Crystal	System	Method	Remark	Result
reactant complex of the gas-phase ligand exchange Rh(cod)Cp + AlH3 → RhH(cod) + AlH2Cp	singlet; cod: 1,5-cyclooctadiene	ωB97X-D3(BJ)	-	d(Rh–C) for the bond broken by the reaction 2.20 Å; Mayer bond order of the reaction's scissile Rh–C bond 2.03; d(Al–H) for the bond broken by the reaction 1.61 Å; Mayer bond order of the reaction's scissile Al–H bond 0.92; d(Rh–H) for the bond formed by the reaction 3.41 Å; Mayer bond order of the new Rh–H bond made by the reaction 0.04
substrate-free Hf$_{0.5}$Zr$_{0.5}$O$_{2}$ film 2 cation layers thick, cut parallel to the (001) plane of the monoclinic P21/c crystal	hafnium planes alternating with zirconium planes, each surface having 2 oxygen atom(s) per 27 Å² cell replaced with 2 fluorine atoms apiece	r2SCAN+rVV10	not checked against measurements	mean bond length of F bound to 1 cation (at the face with the lower vacuum level) 1.89 Å; mean Bader charge of F bound to 1 cation (at the face with the lower vacuum level) -0.65 e; average M–F_2c bond length at the lower-vacuum-level surface 2.10 Å; average Bader charge of 2-fold cation-coordinated fluorine at the lower-vacuum-level surface -0.74 e; average M–O_3c bond length at the lower-vacuum-level surface 2.10 Å; average Bader charge of 3-fold cation-coordinated oxygen at the lower-vacuum-level surface -1.30 e
the aqueous cleavage of the Ti-O bond of Ti(OH)2F-OTi(OH)3 (a cluster model of TiO2) by F⁻	3 further explicit waters, etchant at 1 mol/L, a path on which the metal first binds the new group	ωB97M-V/C-PCM//B3LYP-D4	this method missed its lab check; the metal has fewer neighbors than in many solids, so may react far more easily than its film; the metal may hold too few waters; ωB97M-V's barriers on metals are below measured ones; forms with a further bridge, which can be much lower, were left out	maximum Gibbs energy rise from the reactants or any minimum to a later transition state at 25 °C 47.8 kJ/mol; log10 of the reaction rate per bond in 1/s from the Eyring equation at 25 °C with 1 M etchant 4.4
wurtzite AlN(0001) capacitor with short-circuited W(110) electrodes	12 cation planes thick, bcc W strained to fit the film, abrupt single-domain model, planes counted from the interface that the polarization points away from	r2SCAN+rVV10	not checked against measurements	average atoms-in-molecules (AIM) charge per cation in cation layer 7 2.40 e; average atoms-in-molecules (AIM) charge per cation in cation layer 8 2.40 e; average atoms-in-molecules (AIM) charge per cation in cation layer 9 2.40 e; average atoms-in-molecules (AIM) charge per cation in cation layer 10 2.40 e; average atoms-in-molecules (AIM) charge per cation in cation layer 11 2.39 e; average atoms-in-molecules (AIM) charge per cation in cation layer 12 2.20 e